DFT results

compound, symmetry, functional, remark, lowest optical phonon at the zone centre (negative if imaginary) [cm⁻¹]
CoMnS3, #11, r2SCAN, doubtful, 74.32
YMoN3, #11, PET-OMat-S (machine-learned potential), -, 77.37
AgGeSiP3, #8, PBEsol, -, 36.19
Hf2RhZn, P4/mmm, SevenNet-0 (machine-learned potential), -, 33.56
La3Pt2Si4, #12, PET-OMat-S (machine-learned potential), -, 64.15
GaAlNSb, Cc, PBEsol, -, 84.98
TiMo3Ga2C2, P3m1, PET-MAD-S 1.6 (machine-learned potential), -, 75.78
VAu8, I4/mmm, MACE-MPA-0 (machine-learned potential), not the ground state, 47.18
Ti3CrN4, #166, PET-OMat-S (machine-learned potential), -, 110.1
RhCo4Ga5, #123, r2SCAN, doubtful, 73.34
Mg2ZrTi, P4mm, PET-OMAD-S (machine-learned potential), -, 120.6
ordered Mg0.5Zn2.5Hf2, #123, PBEsol, -, 48.04